DFT results

At the r2SCAN level, CaSn3 (Pm-3m) shows a B0 of 50 GPa.